DFT results

VIr₇ (Fm3̄m), neutral interstitial O (Oᵢ), 32-atom supercell | vdW-DF-cx | density of states N(E) averaged over approximately E_F ± 0.4 eV 0.752 states/eV per atom
AuInSn (P6₃mc), neutral Sn vacancy defect (Vac_Sn), 24-atom supercell | PBEsol | density of states N(E) averaged over approximately E_F ± 0.4 eV 0.434 states/eV per atom
MoMn2Ga (P4/mmm), W substituting for Mo, 25% W | optB88-vdW | density of states N(E) averaged over approximately E_F ± 0.4 eV 1.023 states/eV per atom | spin polarization near the Fermi level -24.41 % | largest local spin magnetic moment μ_spin 0.313 Bohr magnetons
La₂Ir₃PdAl₄ (P4̄m2), neutral interstitial Al (Alᵢ), 40-atom supercell | OFR2 | density of states N(E) averaged over approximately E_F ± 0.4 eV 0.614 states/eV per atom
V3Ag2 (I4/mmm), Fe substituting for V (8-fold site), 1 in 15 | r²SCAN+rVV10 | density of states N(E) averaged over approximately E_F ± 0.4 eV 0.883 states/eV per atom
Ti₃GeN₂ (P6₃/mmc), S at the N position (S_N), 1 out of 16 | HSE12s | density of states N(E) averaged over approximately E_F ± 0.4 eV 0.364 states/eV per atom
RuNi₄Al₅ (P4/mmm), Ga at the Al position (Ga_Al) (site 3 of 3), 1 out of 20 | HSE06 | density of states N(E) averaged over approximately E_F ± 0.4 eV 0.296 states/eV per atom
Zn₇Al (Fm3̄m), neutral Al antisite on the Zn site (Al_Zn) (next to 2 Al and 10 Zn), 32-atom supercell | TM | density of states N(E) averaged over approximately E_F ± 0.4 eV 0.316 states/eV per atom